the reaction HCOOH* → CHOH* + O* on Ru(0001) precovered with 1.3 cod per nm², 1.59 nm² cell, cod: 1,5-cyclooctadiene | optB88-vdW//rev-vdW-DF2 (remark: the same calculation in rev-vdW-DF2 missed its lab check on clean surfaces' barriers) | forward activation barrier from the adsorbed reactant: 0.70 eV
the aqueous equilibrium [B(C2H4NO2)(OH)2] + H2O ⇌ [B(C2H4NO2)(OH)3]⁻ + H⁺, ligand, in any protonation state: glycinate | PBE0-D3(BJ)/SMD//B3LYP-D4 with 12 explicit outer waters (remark: the same calculation in ωB97M-V/SMD missed its lab check; the method's mean absolute error on like measurements is 2.2 log units) | pKa (25 °C): 6.9
Nb3Al (space group Pm-3n), freestanding 0.64 nm thick membrane with (111) surface orientation, made, 9 atomic layers, Al-terminated on both sides, T = 300 K, transport along [1-21] | PBEsol on rescaled r2SCAN geometries (remark: not checked against measurements) | ballistic Landauer conductance per unit width at μ − E_F = -0.2 eV: 3.58 G₀/nm | ballistic Landauer conductance per unit width at μ − E_F = -0.1 eV: 3.45 G₀/nm | ballistic Landauer conductance per unit width at μ − E_F = +0.1 eV: 2.58 G₀/nm | ballistic Landauer conductance per unit width at μ − E_F = +0.2 eV: 2.23 G₀/nm
Mo (space group Im-3m), free-standing 1.18 nm thick (111) film, 13 atomic layers, with 5.8 F atoms/nm² adsorbed in an ordered layer on the top face, 300 K, current along [1-21] | RPBE on rescaled r2SCAN geometries (remark: not checked against measurements) | ballistic conductance normalised to width: 6.81 G₀/nm | ballistic electrical conductance divided by cross-section area: 0.443 ×10¹⁵ S/m² | area-normalized ballistic conductance relative to bulk: 0.366 | CRTA conductivity divided by the bulk value at identical τ: 0.122 | ballistic conductance normalized to the clean-film value in the same crystallographic direction: 0.881
diffusion of the pair of substitutional S and a vacancy on Ni sites along the Σ5 (210)[001] symmetric tilt grain boundary in CsCl-type NiAl | RPBE (remark: not checked against measurements; a lower path may exist) | migration barrier along [1-20]: 2.20 eV
SiO2(101) (α-cristobalite, 4.9 single silanols/nm²), band of the Si-O stretch of OH bonded to Si (mixed with the motion of the slab's own bonds; bend of OH bonded to Si; the higher in wavenumber of 2 such; 2 modes per cell) at the reacting site after the step O-H* + SiMe2(NMe2)2 → O-SiMe2(NMe2)* + HNMe2, supercell cross-section 1.6 nm² | r2SCAN+rVV10 (remark: not checked against measurements; the product may have lower forms) | infrared intensity I_⊥ (per cell, field perpendicular to the surface plane): 85 km/mol
o-HfO2 (space group Pca21), (H_i–Ti_Hf) defect complex, charge +1, C1 symmetry, atom: the defect's H, with 1 O, 1 Ti and 1 Hf as neighbours | r2SCAN meta-GGA | largest principal self-force constant with all other atoms frozen: 42.2 eV/Å² | second-largest eigenvalue of the single-atom Hessian (all other atoms frozen): 3.41 eV/Å² | self-force constant along the softest principal axis with the rest of the lattice frozen: 2.51 eV/Å² | harmonic zero-point energy difference (H minus D): 91 meV
C dangling bond (backed by three Si, a C adatom over a second-layer C) with added SH near the interface of SiO2 on the polar faces of 4H-SiC, d = 0.4 Å into a-SiO2 from interface 1, 4H-SiC(0001) Si face / a-SiO2 | HSE06 hybrid DFT (remark: one site in one model; a lower structure may be missing; the passivant also bonds to other atoms; the defect moves or rebonds away from this site; this method missed its lab check) | defect level (+2/+1) above E_V of 4H-SiC: 0.81 eV
reaction of Ta(CH3)3Cl2 with HBr to form Ta(CH3)2BrCl2 and CH4 in the gas phase | PW6B95-D3(BJ)//ωB97X-D3(BJ) (remark: the same calculation in ωB97M-V missed its lab check on transition metals' reaction enthalpies) | ΔH of reaction at 298 K: -159.3 kJ/mol
sinoite (Si2N2O), (O_N–Al_Si) defect complex, charge -1, spin 1/2, about C1 symmetry, nucleus: O with 2 Si at 1.62 to 1.63 Å, 3.54 Å from the atom with the most spin | r2SCAN on HSE06 geometries (remark: this charge is never the stable one) | nuclear quadrupole coupling constant of ¹⁷O: -5.21 MHz | site spin magnetisation (Voronoi-cell integration): 0.037 electrons
amorphous Ga-Zn oxide (Ga:Zn = 1:2), Zn atom (bonded to 4 O; 3.33 Å from the defect) at an O vacancy holding one H (charge +1; as H on metal; the missing O was bonded to 4 Zn; nearest metals Zn at 1.7 Å, Zn at 1.9 Å, Zn at 2.1 Å, Zn at 2.4 Å and Zn at 3.4 Å) | r2SCAN meta-GGA (remark: such values missed their lab check; a learned potential made the glass; the sign means little, as η is near 1) | ⁶⁷Zn quadrupole coupling C_Q (eQV_zz/h): -15.5 MHz | asymmetry parameter of the nuclear quadrupole interaction: 0.98
Y/H co-substituted tetragonal HfO2 of space group P42/nmc, with Y on 3.12% of cation sites and H on 1.56% of anion sites, fully relaxed Hf31YO63H supercell, one special quasi-random structure | r2SCAN+rVV10 (remark: this method missed its lab check) | ΔE relative to the polar Pca2_1 phase: 75.2 meV per formula unit
Ge dangling bond backed by Ge_2O, with added SH, in the interface region of HfO2 on a Ge(001) substrate, bottom interface Ge(001)/HfO2, no. 2, 0.3 Å on the Ge side | HISS (remark: one site in one model; the site was built around H, so may be tight; a lower structure may be missing; a nearby site is lower; a lower state of another sort isn't counted; not checked against measurements) | passivation reaction energy (negative if exothermic) exchanging atoms with orthorhombic S8 and H2 molecules (Fermi level at mid-gap of Ge): -0.16 eV | passivation reaction energy ΔE_r (products minus reactants, H2S source, 1/2 H2 by-product, E_F at mid-gap of Ge): 0.34 eV
complex of one sulfur vacancy and 2 fluorine atoms near the interface of amorphous HfO2 on single-layer MoS2, within 1L MoS2, 1.5 Å away from interface no. 1 | TASK (remark: one site in one model; one charge is only metastable; includes a wider rearrangement of the stack; the same calculation in HSE06 missed its lab check) | +1/0 transition energy above the valence-band top of single-layer MoS2: -1.25 eV
chlorinated rutile TiO2(110) surface with 2.6 terminal and 2.6 bridging Cl atoms per nm², etch step *TiCl2 + *O + HF(g) + HF(g) → *TiCl2-F + *O-H + HF(g), where F is shared with Ti (HF splitting its H-F bond over TiCl2 and O, with a second HF as the proton's relay), initial bonds (Å) of one Ti at the site: O 1.83, O 1.84, O 1.96, O 2.01, Cl 2.47, Cl 2.50, cell area (nm²): 1.15 | rev-vdW-DF2//r2SCAN+rVV10 (remark: not checked against measurements; includes the strain of a crowded layer; other bonds change too; sensitive to the slab's thickness; the product isn't quite the equation's) | ΔE_r from isolated reactants to desorbed products: -0.45 eV | ΔE_rxn (separated reactants → adsorbed products, before desorption): -1.34 eV | desorption energy (E_des) of the gas-phase product: 0.89 eV
wurtzite AlN (space group P63mc), Hf on Al's site next to Si on Al's site, charge -1, spin 1/2, about Cs symmetry, nucleus: Si with 3 N at 1.85 to 1.87 Å and 1 Hf at 2.58 Å, part of the defect, 2.58 Å from the atom with the most spin | r2SCAN on HSE06 geometries (remark: the isotropic part lacks core polarization) | isotropic part of the ²⁹Si hyperfine tensor: 153 MHz | ²⁹Si dipolar hyperfine coupling T (A∥ = a_iso + 2T): -12.1 MHz
an O vacancy with 2 N in place of 2 O beside it near the interface of Al2O3 on GaN(0001), 0.8 Å into the amorphous Al2O3 from interface 1, the Ga face, (0001), of GaN against Al2O3 | TASK (remark: one site in one model; a metastable level in HSE06; its depth differs with its charge; the same calculation in HSE06 missed its lab check) | -1/-2 trap level above the GaN valence band edge: 1.97 eV
α-Al2O3 (space group R-3c), Al_i, net magnetization 0 μB (q = +3), 1 μB (q = +2) | HSE06 hybrid DFT (remark: one charge is never the lowest (negative U); such energies were too low in their lab check) | vertical absorption energy for exciting an electron from the defect at charge +2 to the conduction band: 4.30 eV | E_em^vert (h⁺ capture, initial q = +2): 3.81 eV
a shorted capacitor of wurtzite Al0.67Sc0.33N (0001) between Mo(110) electrodes, 8 cation planes thick, ordered alloy with zigzag chains of the rarer cation, bcc Mo strained to fit the film, single domain, with Y in place of all the outermost cations at its top interface, polarized toward the top interface | r2SCAN+rVV10 (remark: not checked against measurements; an interface reacted) | zero-field OOP polarization of the mid-film geometry (layered-hexagonal ref.): 110.2 μC cm⁻² | electric displacement field at the center of the film: 112.2 μC cm⁻² | out-of-plane strain at the film center relative to bulk with the same in-plane lattice parameters: 0.6 %
GaF3(01-12) with an extra GaF3 formula unit, ligand transfer F* + SiCl2(CH3)2 → Cl* + SiFCl(CH3)2, which hands Cl to the added Ga atom (originally bonded to 6 F), 2.01 nm^2 surface supercell | ωB97M-V//r2SCAN+rVV10 (remark: not checked against measurements; the product has a lower form) | ΔE_reaction, most strongly bound state found to noninteracting products: 1.32 eV
Mo2C (space group Pbcn), calcium impurity atoms dissolved, rich limits from the elemental reference phases or the onset of spontaneous vacancy formation, neglecting secondary compound phases | optB86b-vdW on r2SCAN geometries (remark: the same calculation in r2SCAN missed its lab check) | activation energy for Mo-vacancy-mediated diffusion at equilibrium under Mo-rich conditions, referenced to the most stable site: 5.21 eV | C-rich equilibrium activation enthalpy of diffusion via V_Mo, with its most stable site as the zero of energy: 4.93 eV
gallium zinc oxide (amorphous, 5 Ga per 1 Zn), O atom (bonded to 3 Ga; 3.71 Å from the defect) at interstitial H (charge -1; as a hydroxyl; nearest metals Zn at 2.2 Å, Ga at 2.6 Å, Ga at 2.7 Å, Ga at 2.8 Å and Ga at 2.9 Å) | LAK on r2SCAN geometries (remark: such values missed their lab check; a learned potential made the glass; metals trap two of the electrons; includes a lasting rearrangement of the glass) | C_Q(¹⁷O): 3.87 MHz
diamond-cubic Ge, (N_Ge–Al_Ge) defect complex, most stable configuration of each charge state | HSE06 hybrid DFT | change in defect formation energy at -1.5% volumetric strain under hydrostatic deformation, charge state -2, Fermi level at the VBM: -135 meV | change in defect formation energy at +1.5% volumetric strain under hydrostatic deformation, charge state -2, Fermi level at the VBM: 121 meV | ΔE_f at +2% biaxial strain in the (001) plane, lowest-energy defect orientation, q = -2, E_F = E_VBM: -219 meV | strain-induced shift in formation energy for the lowest-energy defect orientation, uniaxial stress along [110], -1% strain, q = -2, E_F = E_VBM: -264 meV | strain-induced shift in formation energy for the lowest-energy defect orientation, uniaxial stress along [110], +1% strain, q = -2, E_F = E_VBM: -120 meV
tetragonal SrTiO3 (space group I4/mcm), Co on Ti's site, net spin 3 μB at charge 0 and 4 μB at charge -1, in a metastable form at charge 0 | DD-r2SCAN + one-dimensional multiphonon theory with HSE06 coupling (remark: depends on the cell's size; may include a distortion of the host itself; from an extrapolated curve; other routes probably dominate; such values missed their lab check badly, and real capture can be far faster) | direct NMP hole capture cross section, 300 K, charge state -1: 5.5e-16 cm²